Simulation summary

Within HSE06-D3(BJ)//r²SCAN+rVV10, a neutral Sb atom on P's site in (2×4) mixed-dimer phase of the bare InP(001) surface (in-plane supercell area 2.77 nm²) (remark: r2SCAN+rVV10 missed its lab check) is found to have a segregation energy from the seventh atomic layer to the top atomic layer (negative if favourable) of -0.73 eV, a segregation energy from the seventh atomic layer to the third atomic layer (negative if favourable) of -0.35 eV and a segregation energy from the seventh atomic layer to the fifth atomic layer (negative if favourable) of -0.13 eV. the reaction Rh(Cp)* → Rh(cyclo[CCHCHCHCH])* + H* on Rh(211) was studied in rev-vdW-DF2 (remark: this method missed its lab check), where its Ea from the adsorbed reactant equals 1.01 eV. Interstitial As in diamond cubic Si (Fd-3m) (net spin 0 μB at charge +3 and 1 μB at charge +2) was studied in HSE06 + one-dimensional multiphonon theory (remark: the same atoms are lower as another defect; it has rearranged away from the named sites; one charge is never the lowest (negative U); the carrier changes its orbital on the way; one vibration describes it poorly; such values missed their lab check badly, and real capture can be far faster), where its hole capture cross-section σp at room temperature via direct multiphonon emission, defect charge q = +2 before capture equals 1.9e-19 cm², its hole capture cross-section σp at 150 K via direct multiphonon emission, defect charge q = +2 before capture equals 3.3e-22 cm², its hole capture cross-section σp at 450 K via direct multiphonon emission, defect charge q = +2 before capture equals 1.9e-18 cm², its hole trapping coefficient at room temperature via direct multiphonon emission, trap charge state +2 prior to capture equals 3e-12 cm³/s and its thermal activation energy of σp near 300 K, hole capture by the defect in charge state +2 equals 0.17 eV. An O atom (neighbours Ga at 1.98 Å (which has 5 O), Zn at 1.99 Å (4 O), Zn at 2.03 Å (5 O), Zn at 2.04 Å (5 O); 2.45 Å from the defect) at interstitial H (charge 0; as H on metal; nearest metals Zn at 1.7 Å, Zn at 1.8 Å, Zn at 3.0 Å, Zn at 3.1 Å and Zn at 3.3 Å) in non-crystalline Ga-Zn oxide of metal composition Ga:Zn = 1:5 was studied in r2SCAN (remark: a learned potential made the glass; this form is never the stable one in HSE06), where its ¹⁷O isotropic hyperfine coupling constant equals -25.9 MHz, its ¹⁷O hyperfine coupling Axx (smallest-magnitude principal value) equals -7.7 MHz, its ¹⁷O hyperfine coupling Ayy (intermediate-magnitude principal value) equals -7.7 MHz and its principal ¹⁷O hyperfine coupling constant of largest magnitude equals -62.2 MHz. the gas-phase dissociative electron attachment e⁻ + SiH4 → SiH3 + H⁻ was studied in ωB97M-V//ωB97X-D3(BJ) (remark: not checked against measurements), where its thermodynamic energy threshold E_thr at 0 K equals 3.16 eV. Ta_Si in 4H-SiC (4H structure, k site of the Si sublattice, defect charge +1, 1e20 defects per cm³, phonon-carrier scattering excluded) was studied in PBEsol (partly with r²SCAN force constants) + T-matrix and Boltzmann transport (remark: the same calculation in r2SCAN missed its lab check on dopants that give free carriers; the defect's scattering is probably a little low; from a small supercell, whose images affect the defect strongly), where its lattice thermal conductivity perpendicular to the c axis at room temperature equals 131 W m-1 K-1 and its lattice thermal conductivity along the c axis at room temperature equals 114 W m-1 K-1. Within PBEsol, polar orthorhombic (Pca21) HfO2 with Ti on 6.25% of the cation sites ((001) film, -1% biaxial strain, Hf30Ti2O64 SQS cell, single domain, axis 1 = long axis, axis 3 ∥ P (fluorite reference)) (remark: not checked against measurements) is found to have a C11 of 417 GPa, a C22 of 401 GPa, a C33 of 402 GPa, a C23 of 138 GPa, a C13 of 125 GPa and a C12 of 170 GPa. The band of the umbrella of CH3 bonded to Si (3 modes per cell) at the reacting site after the step N-H* + SiMe3(NMe2) → N-SiMe3* + HNMe2 on NH2-terminated α-cristobalite SiO2(101) (4.9 NH2/nm²) (1.6 nm² per periodic cell) was studied in r²SCAN+rVV10 (remark: not checked against measurements; one of several forms of this termination; the product may have lower forms), where its infrared intensity per cell for polarization perpendicular to the surface equals 25 km/mol. Within rev-vdW-DF2, C on Se's site in free-standing monolayer InSe (remark: a lower state was found; such values missed their lab check) is found to have a (2+/+) defect level above the top of the valence band of -0.40 eV, a (2+/+) defect level below the bottom of the conduction band of 1.87 eV and a vacuum-referenced (+2/+1) charge transition level of -6.56 eV. Within ωB97M-V//PBE0-D3(BJ), the gas-phase reaction MoO2HCl → MoO2 + HCl (remark: not checked against measurements; the saddle lies below the separated products; spin-contaminated; the products need a change of spin) is found to have an enthalpy of activation at 298 K (one step) of 254.9 kJ/mol, a single-step barrier height in Gibbs free energy at 298 K and 1 bar of 249 kJ/mol, a single-step barrier height in Gibbs free energy at 500 K and 1 bar of 247 kJ/mol and a single-step barrier height in Gibbs free energy at 700 K and 1 bar of 245 kJ/mol. Within rev-vdW-DF2, an interstitial F atom in the subsurface layers of the Al/Sc-terminated Al3Sc(111) slab (F in its lowest-energy position at depths up to 2.15 Å, 1.1 atoms nm⁻²) is found to have a h_F above the clean-surface top atomic plane of -1.26 Å, a r(F–nearest Al) of 1.94 Å, a r(F–nearest Sc) of 2.28 Å and a Bader charge of the fluorine atom of -1.05 e. An O atom (bonded to 2 In and 2 Zn; 3.33 Å from the defect) at interstitial H (charge -1; as a hydroxyl; nearest metals Zn at 2.0 Å, In at 2.4 Å, In at 2.7 Å, In at 2.7 Å and In at 3.0 Å) in non-crystalline In-Zn oxide of metal composition In:Zn = 1:1 was studied in HSE06 on r²SCAN geometries (remark: such values missed their lab check; a learned potential made the glass; metals trap two of the electrons, and in HSE06 such forms are almost never as stable as charge +1), where its ¹⁷O quadrupole coupling constant (C_Q) equals -1.76 MHz. Within r²SCAN + Boltzmann transport with a constant mean free path, PbMgCa (Pnma, #62) (r2SCAN cell and atomic positions, with c > a > b) (remark: not checked against measurements; its Fermi surface is small, so slight doping could change this greatly) is found to have an orbital magnetoresistance with the field perpendicular to the current (three-axis average, field × mean free path = 100 T nm) of 4.7 %, an orbital magnetoresistance with the field perpendicular to the current (three-axis average, field × mean free path = 1000 T nm) of 220 %, an orbital magnetoresistance with field parallel to current (average of three axes, B times mean free path = 100 T nm) of 0.81 % and an orbital magnetoresistance with field parallel to current (average of three axes, B times mean free path = 1000 T nm) of 14 %. Within rev-vdW-DF2, the reaction TiBr4(g) + 7/4 N2H4(g) → TiN(s) + 3/4 N2(g) + 4 HBr(g) + NH3(g) (remark: this method missed its lab check, putting depositions too far uphill) is found to have a reaction energy from total electronic energies of -0.14 eV, a reaction free energy ΔG(T = 200 °C, pi = 1 bar for each gas) of -2.53 eV, a reaction free energy ΔG(T = 300 °C, pi = 1 bar for each gas) of -2.91 eV and a reaction free energy ΔG(T = 400 °C, pi = 1 bar for each gas) of -3.29 eV. Sr_Zr in m-ZrO2 was studied in r2SCAN, where its nearest-neighbor Sr-O distance (charge state -1) equals 2.29 Å and its Sr displacement from the ideal lattice site, charge state -1 equals 0.17 Å. the gas-phase ligand exchange IrCp(CO)2 + Al(CH3)3 → Ir(CH3)(CO)2 + Al(CH3)2Cp was studied in PBE0-D3(BJ) on a saddle from the learned potential OrbMol-v2 (remark: not checked against measurements; DFT didn't confirm this saddle), where its relative electronic energy of the singlet TS for step 2 of 2 (separated reactants taken as zero) equals -4.8 kJ/mol. Within harmonic transition-state theory on r²SCAN+rVV10//rev-vdW-DF2, the reaction SiF3* → SiF2* + F* on Si/Ti-terminated C54-TiSi2(131) (axes a < b < c) (remark: the same calculation in rev-vdW-DF2 missed its lab check on barriers) is found to have a lg(k_fwd/s⁻¹) at 200 °C of 10.9, a lg(k_fwd/s⁻¹) at 300 °C of 11.2, a lg(k_fwd/s⁻¹) at 400 °C of 11.5 and a log10 of the reverse rate coefficient in s⁻¹ per surface site at 300 °C, for unit coverages of the reacting species of 7.3. Within r2SCAN, a Ga atom (bonded to 4 O at 1.82 to 1.89 Å) in low-density a-InGaZnO4 model with ρ = 5.24 g·cm⁻³ (no defects, quench #1) (remark: such values missed their lab check; a learned potential made the glass) is found to have a quadrupole interaction constant C_Q of the ⁷¹Ga nucleus of 16.3 MHz and a ηQ of 0.83. the gas-phase dissociation C2F5CH=CH2⁺ → CH2CHCF2 + CF3⁺ (parent molecule: 3,3,4,4,4-pentafluoro-1-butene) was studied in ωB97M-V//ωB97X-D3(BJ) (remark: not checked against measurements), where its 0 K dissociation energy equals 1.69 eV. Within transition-state theory on r²SCAN+rVV10, the reaction C2H5O* → C2H5* + O* at a full inhibitor layer of ethanol (bound by EtOH → C2H5O* + ½ H2; 6.7 per nm²) on bare W(110) (1.48 nm² cell) (remark: this method missed its lab check on layers' densities and losses; a lower path may exist; the products may lie far above their lowest places) is found to have a log10 of the rate constant of the reverse reaction in s⁻¹ at 250 °C of -7.1. Within HSE06 on r²SCAN geometries, a Zn atom (neighbours O at 1.94, 1.97, 2.01 and 2.05 Å; nearest metal In at 2.96 Å; 4.78 Å from the defect) at an O vacancy holding two H (charge +1; as H2; the missing O was bonded to 1 In, 1 Ga and 1 Zn; nearest metals Ga at 2.0 Å, Zn at 2.0 Å, In at 2.9 Å, Ga at 3.1 Å and Ga at 3.2 Å) in amorphous In-Ga-Zn oxide (In:Ga:Zn = 1:2:1) (remark: not checked against measurements; a learned potential made the glass; the isotropic part lacks core polarization; this form is never the stable one in HSE06) is found to have a ⁶⁷Zn isotropic hf coupling of 10.8 MHz, a ⁶⁷Zn hyperfine principal value (smallest in magnitude) of 10.2 MHz, a principal ⁶⁷Zn hyperfine coupling constant of intermediate magnitude of 10.5 MHz and a principal ⁶⁷Zn HFCC (largest in magnitude) of 11.8 MHz. Within HSE06, the (Vac_O + Vac_Al) complex in rhombohedral AlLaO3 (R-3c, #167) (global-minimum configuration found for each charge state) (remark: rough, as the host's stress is far from linear; not checked against measurements) is found to have a lowest principal value of the elastic dipole tensor for q = -1, EF = E_VBM (positive = expansive) of 1.1 eV, a middle of the three eigenvalues of the elastic dipole P, charge state q = -1, Fermi level pinned at the VBM, P > 0 for expansion of 5.4 eV and a highest elastic dipole principal value for the defect with charge -1, Fermi level at the top of the valence band (expansion positive) of 8.7 eV. Within r²SCAN+rVV10, RuCp2 adsorbed on hydroxylated β-Ga2O3(010), with 5.8 terminal OH and 5.8 bridging OH per nm² (coverage 0.73 per nm², intact) is found to have a total Bader charge summed over the adsorbate atoms, net of nuclear charge of 0.05 e and a vacuum-level change caused by the adsorbate of -0.23 eV. Within ωB97M-V//r²SCAN+rVV10, the reaction Sr* + F* + SiH4(g) → SrH* + SiH3F(g) at a top Sr atom (originally bonded to 7 F) on SrF2(111) facet (1.29 nm² slab cell) (remark: not checked against measurements) is found to have a reaction energy of the ligand uptake step of 1.29 eV.